First-principles data

compound & space group & theory & E_form [eV/atom] \\
\hline
Cu3Ni & Pmmm, no. 47 & vdW-DF & 0.0 \\
barium zirconium sulfide & R-3c, no. 167 & vdW-DF-C09 & -2.2 \\
In2Sc2C & R-3m, no. 166 & MACE-MPA-0 (machine-learned potential) & -0.5 \\
LaNaSeS & C2/m, no. 12 & DFT (r2SCAN) & -2.1 \\
Sn2IrCo3Sc6 & I4mm, no. 107 & DFT (PBEsol) & -0.6 \\
AlGa2InAsSb3 & Cm, no. 8 & DFT (LDA) & -0.2 \\
IrBa2O3 & Immm, no. 71 & vdW-DF-cx & -2.1 \\
Hg3ZnS4 & P-43m & DFT (PBEsol) & -0.3 \\